When magnesium metastannate (MgSnO₃) [R3m] is calculated with MACE-MPA-0 (machine-learned potential), the volume is 14 Å^3/atom.
When HfTi₇N₈ [P2/m] ((100)-plane biaxial strain: -0.5%) is calculated with PET-OMAD-S (machine-learned potential), the energy relative to the unstrained structure is 0.840 meV/atom and the mean in-plane normal stress in the tension-positive convention is -2.781 GPa.
When ZrTaVSi₆ [P2] is calculated with r²SCAN, the cell length a is 4.750 angstrom, the lattice parameter b is 6.579 angstrom, the c lattice constant is 4.796 angstrom, the crystal density is 6.247 g/cm^3, the avg. NN distance rNN is 2.541 angstrom and the angle between the a and c axes of the conventional cell is 119.3 °.
We ran rVV10 on MoNbS₄ [P-6m2] and found that its elastic stiffness constant C33 is 60.21 GPa, its elastic stiffness constant C44 is 9.03 GPa and its Hill-averaged Poisson ratio is 0.282.
When FeCoB₂ [Pmc2₁] is calculated with PBEsol, the electronic density of states near the Fermi level (within about 0.2 eV) is 0.582 states/eV per atom, the spin polarization near the Fermi level is -63.24 % and the largest single-site spin moment (m_max) is 1.009 μ_B.
We ran PET-OMAD-S+D3(BJ) (machine-learned potential) on Al₄P₃As [Amm2] and found that its bulk modulus is 83 GPa.
We ran PET-MAD-S 1.6 (machine-learned potential) on GaAlBN₃ [P3m1] and found that its volume is 9 Å^3/atom.
We ran PET-MAD-S 1.6 (machine-learned potential) on Pb₂MgS₃ [P-3m1] (remark: without LO-TO splitting) and found that its maximum zone-center phonon frequency (no LO-TO splitting) is 316 cm⁻¹.
When Fe₄GeSi₃ [R3] ((0001)-plane biaxial strain: +2%) is calculated with PBE, the net magnetic moment μ is 0.5 μB per atom.
When sodium lutetium sulfide (NaLuS₂) [R-3m] is calculated with HSE06@PBE, the theoretical E_gap is 3.4 eV.
When Ru₃Ni [Immm] (with the lattice vectors of Ru₃Al) is calculated with TPSS, the electronic density of states near the Fermi level (within about 0.2 eV) is 1.210 states/eV per atom and the mean magnitude of the group velocity on the Fermi surface is 3.108 10⁵ m/s.
We ran PBE+D3(BJ) on Sb2Se2Te [R-3m] (+1% biaxial strain in the (0001) plane) and found that its minimum optical phonon frequency ω_min at the Γ point (imaginary modes negative) is 58.06 cm⁻¹.
When PrCoInSn3 [Cmmm] is calculated with PBE, the ΔEf is -0.3 eV per atom.
When La2CoCuSb4 [P-4m2] (-0.75% biaxial strain in the (001) plane) is calculated with MACE-MPA-0 (machine-learned potential), the volume is 25 Å^3/atom.
We ran LDA (VWN) on ZrS2 [Fm-3m] and found that its mean magnitude of the group velocity on the Fermi surface is 3.439 10⁵ m/s.
When GeSi₆C₇ [R3m] is calculated with PBE, the harmonic mean of the directional hole effective masses is 0.651 m_e.
We ran MACE-MPA-0 (machine-learned potential) on Pb₂NbTiO₆ [P4mm] and found that its bulk modulus is 58 GPa.
We ran PBE+D3(BJ) on In₂SSe₂ [P3m1] and found that its minimum optical phonon frequency ω_min at the Γ point (imaginary modes negative) is -69.35 cm⁻¹.
When SnGe [Pmma] (+0.75% shear, axes [100] and [010]) is calculated with GFN1-xTB (tight binding), the minimum optical phonon frequency ω_min at the Γ point (imaginary modes negative) is 23.42 cm⁻¹.
When an ultrathin sheet of AlIn₄GaTe₃Se₃ (in-plane strain: -1.5%, biaxial) is calculated with HSE06@PBE (remark: doubtful), the ionization energy is 5.9 eV.
When indium monosulfide (InS) [P6₃/mmc] (optimized from the NiAs prototype) is calculated with r2SCAN+rVV10 (remark: doubtful: it includes the strain energy of another functional's geometry), the energy per atom referenced to the P63/mmc structure is 187.5 meV/atom.
We ran PBEsol on alpha-silicon nitride ((0001)-plane biaxial strain: +0.5%) (remark: doubtful) and found that its harmonic mean of the directional hole effective masses is 1.338 m_e.
We ran vdW-DF-C09 on Ta₂AsP [Imm2] (-3% (001) biaxial strain, out-of-plane dimension fixed) and found that its electronic density of states near the Fermi level (within about 0.2 eV) is 0.128 states/eV per atom, its energy relative to the unstrained structure is 49.98 meV/atom and its mean in-plane normal stress in the tension-positive convention is -17.36 GPa.
When In₄GaAs₂Sb₃ [Cm] is calculated with PET-OMat-S+D3(BJ) (machine-learned potential) (remark: without LO-TO splitting), the maximum zone-center phonon frequency (no LO-TO splitting) is 233 cm⁻¹.